DFT results

With HISS, we obtain for A15 triniobium aluminide (Pm-3n) (-1.5% uniaxial strain along [001]) a volume of 17.2 Å³/atom.
Calculations on monoclinic W4Se5S3 (Cm) with GLLB-SC yield a theoretical band gap of 1.50 eV.
Calculations on monoclinic diarsenic pentaselenide (As2Se5) (C2/m) (on the lattice of As2Te5) with optB88-vdW yield a density of states within about 0.2 eV of the Fermi level of 0.368 states/eV per atom.
Calculations on Sc2ZnSnN4 (Pm) with GGA-PBEsol yield a mean electron effective mass of 0.18 m_e.
Calculations on hexagonal Al6CoGe2 (P-6) (-3% uniaxial strain along [11-20]) with r²SCAN yield a lattice constant c of 3.780 Å, a density of 4.181 g/cm³, a mean distance to the nearest neighbour of 2.439 Å, a shortest distance from Co to its first shell of neighbours of 2.343 Å, a longest distance from Co to its first shell of neighbours of 2.498 Å and a mean transverse strain of 1.123 %.
Calculations on rhombohedral YNa2KCl6 (R3) with MACE-MPA-0 (machine-learned potential) yield an elastic constant C44 of 7.39 GPa, a Poisson's ratio (Hill average) of 0.315, a longitudinal speed of sound in a polycrystal of 3.454 km/s, a transverse speed of sound in a polycrystal of 1.796 km/s and an elastic Debye temperature of 193.3 K.
Calculations on orthorhombic Hg5Se4Te (Immm) with GGA-PBEsol yield a formation energy of -0.09 eV/atom.
With r²SCAN, we obtain for Al4Ru5 (I4/mmm) a volume of 14.3 Å³/atom.